DFT results

- hexagonal diamond silicon (No. 194), -1.2% [1-100] uniaxial strain: DFT-PBE energy relative to the unstrained cell 1.542 meV/atom, uniaxial stress, positive in tension -1.991 GPa
- NaCl-type cupric oxide, at a pressure of 8 GPa: WC density of states at the Fermi level 0.682 states/eV per atom, mean Fermi velocity 4.894 10⁵ m/s
- Sn4Ag (No. 187): DFT-PBE (remark: doubtful) density of states within about 0.2 eV of the Fermi level 0.400 states/eV per atom
- NbTi2HfSi4 (No. 47): DFT-PBE density of states within about 0.2 eV of the Fermi level 0.586 states/eV per atom
- body-centered cubic ruthenium: DFT-PBE (remark: doubtful: the cell is unstable against strain in DFT) elastic constant C11 46.93 GPa, elastic constant C12 395.6 GPa, elastic constant C44 174.2 GPa
- CrCa3SrO6 (No. 15): DFT-r2SCAN net magnetic moment 0.18 μB per atom
- InCuTl2Cl6 (No. 164): DFT-PBE formation energy -0.94 eV per atom
- Zr6C5 (C2/m): PET-OMAD-S (machine-learned potential) lowest optical phonon at the zone centre (negative if imaginary) 181.7 cm⁻¹
- FeZnTe2 (P-4m2), +2.4% biaxial strain in the (001) plane: rev-vdW-DF2 (remark: doubtful) density of states within about 0.4 eV of the Fermi level 0.801 states/eV per atom
- CuTi (No. 166): MACE-MPA-0 (machine-learned potential) (remark: without LO-TO splitting) highest zone-center phonon frequency 241 cm⁻¹
- SnHg3Se2Te2 (No. 47): PET-MAD-S 1.6 (machine-learned potential) bulk modulus 53 GPa
- MoOS (No. 129), in the ZrOS lattice: PBEsol+U calculated band gap 0.00 eV